Calculated properties

| compound | case | method | remark | result |
|---|---|---|---|---|
| uncovered (0001) face of ruthenium | C atom (bonded to H, 2 C and Hf; one of 5 alike) of intact adsorbed HfCp(NMe2)3, coverage 0.99 × 10¹⁴ cm⁻² | r²SCAN ΔSCF on r²SCAN+rVV10 geometries | its lab check passed, but had no case like this; the hole is probably overscreened in this small cell; a charge-transfer final state, so the main line may lie higher | binding energy Eb of the carbon 1s level with respect to the Fermi energy after calibration to one experimental line 285.23 eV |
| hydroxylated monoclinic HfO2 (-111) facet with 2.3 terminal OH and 2.3 μ-OH groups per nm² | C atom (in C10H10ClHf; bonded to H, 2 C and Hf; one of 10 alike) of the adsorbed product of the step O-H* + HfCp2Cl2 → O-Hf(C5H5)2Cl* + HCl, coverage 0.76 × 10¹⁴ cm⁻² | r²SCAN ΔSCF on r²SCAN+rVV10 geometries | its lab check passed, but had no case like this; the product may have lower forms | C 1s core-level binding energy (CLBE, from the surface's pre-adsorption vacuum level, aligned to one measured peak) 289.94 eV |
| hydroxylated α-Al2O3(0001) (15.3 bridging OH/nm²) | C atom (in C5HF6O2, which has no bond to the surface; bonded to O and 2 C; one of 2 alike) of reacted hexafluoroacetylacetone (enol) (split into C5HF6O2 (with no bond to the surface) and H (on O)), coverage 0.73 × 10¹⁴ cm⁻² | HSE06 ΔSCF on r²SCAN+rVV10 geometries | its lab check passed, but had no case like this; other products may be lower; less sure, as electrons probably drifted into a level that the hole pulls down | C 1s core-level binding energy (CLBE, from the surface's pre-adsorption vacuum level, aligned to one measured peak) 291.86 eV |
| uncovered (110) face of molybdenum | C atom (bonded to H, 2 C and Co, and to Mo of the surface) of intact adsorbed CoCp2, coverage 0.89 × 10¹⁴ cm⁻² | RPBE ΔSCF on r²SCAN+rVV10 geometries | its lab check passed, but had no case like this; partly dissociated, with a bond stretched by over 18% | binding energy Eb of the carbon 1s level with respect to the Fermi energy after calibration to one experimental line 284.51 eV |